Computed values

At the HSE06 level, Y4Mg6Si3Ge (space group P1) (remark: doubtful: it includes the strain energy of another functional's geometry) shows an E_mix (ref. Y2Mg3Si2 and Y2Mg3Ge2, both C2/m) of 1.302 meV/atom.